Q: What does DFT (r2SCAN) give for CrAl2N3 (chromium aluminum nitride) (No. 59) (in the TiAl2N3 lattice)?
A: The net spin moment is 0.50 μ_B/atom.

Q: What does DFT-PBEsol give for NaFeSn2O6 (sodium iron tin oxide) (No. 15) (biaxially strained by -1.6% in the (001) plane) (remark: not the ground state)?
A: The net spin moment is 0.50 μ_B/atom.

Task: estimate the DFT (r2SCAN) result for rubidium nickel chloride (No. 194) (under uniaxial strain of +1% in the [0001] direction).
Answer: net spin moment 0.40 μ_B/atom

Task: estimate the DFT-PBEsol result for Sr2RuSnO6 (strontium ruthenium tin oxide) (No. 87) (P = 2.5 GPa).
Answer: net spin moment 0.20 μ_B/atom

Q: What does DFT-PBE give for iron diantimonide (No. 69) (remark: not the ground state)?
A: The net spin moment is 0.00 μ_B/atom.

Q: What does DFT (LDA) give for NiO (Fm-3m) (remark: not the ground state)?
A: The net spin moment is 0.00 μ_B/atom.

Q: What does DFT (r2SCAN) give for CoNiMo2O8 (cobalt nickel molybdenum oxide) (No. 12)?
A: The net spin moment is 0.42 μ_B/atom.

Q: What does PBE+U give for Mn2LiN2F2 (No. 8) (remark: not the ground state)?
A: The net spin moment is 1.00 μ_B/atom.

Task: estimate the revPBE result for Bi3Fe3S8 (bismuth iron sulfide) (No. 166).
Answer: net spin moment 0.91 μ_B/atom

Task: estimate the mBJ result for CaCoF4 (calcium cobalt fluoride) (No. 65).
Answer: net spin moment 0.50 μ_B/atom

Q: What does optB88-vdW give for Na4Mn4PAs3 (Pmm2) (spins alternating (100) planes)?
A: The net spin moment is 0.00 μ_B/atom.

Task: estimate the DFT (r2SCAN) result for CrAgSiO4 (No. 62).
Answer: net spin moment 0.43 μ_B/atom

Q: What does hybrid DFT (HSE06) give for HfMoN2F2 (P-4m2)?
A: The net spin moment is 0.33 μ_B/atom.

Q: What does RPBE give for HfVO4 (I-4m2) (spins ferromagnetic)?
A: The net spin moment is 0.17 μ_B/atom.

Q: What does HSE03 give for MgCuO2 (magnesium copper oxide) (No. 166)?
A: The net spin moment is 0.25 μ_B/atom.

Q: What does DFT (LDA) give for ReSeTe (P-6m2)?
A: The net spin moment is 0.07 μ_B/atom.